First-principles data

Task: estimate the PET-OMat-S (machine-learned potential) result for a neutral N interstitial in rock-salt YS (Fm-3m) (32-atom cell, Y-rich).
Answer: formation enthalpy -0.5 eV

Q: What does GGA-PBE give for Vac_P^{0} (site 2 of 2) in tetragonal Ga4P3As (P-4m2, No. 115) (32-atom cell, from the pure elements) (remark: doubtful)?
A: The formation enthalpy is 3.3 eV.

Q: What does DFT-LDA give for monoclinic VAlTe4 (P2/m, No. 10)?
A: The theoretical E_g is 0.0 eV.

Task: estimate the GGA-PBEsol result for Vac_Y^{0} in cubic Laves phase yttrium dialuminide (24-atom cell, Y-rich).
Answer: formation enthalpy 2.3 eV

Task: estimate the r2SCAN meta-GGA result for Vac_Ge^{0} (next to 3 Ge and 1 Sn) in rhombohedral Sn3Ge4Si3 (R3m, No. 160) (30-atom cell, from the pure elements) (remark: doubtful: it includes the strain energy of another functional's geometry).
Answer: formation enthalpy 2.6 eV

Task: estimate the GGA-PBE result for GaAl3B2P6 (Cm).
Answer: mean nearest-neighbour distance of P 2.088 angstrom

Task: estimate the GGA-PBEsol result for orthorhombic V3TiO8 (Cmmm, No. 65).
Answer: lattice parameter a 6.420 angstrom, b-axis lattice constant 6.454 angstrom and unit-cell parameter c 5.687 angstrom

Q: What does SevenNet-l3i5 (machine-learned potential) give for monoclinic MoP2 (molybdenum diphosphide) (C2/m, No. 12)?
A: The enthalpy of formation is -0.6 eV atom⁻¹.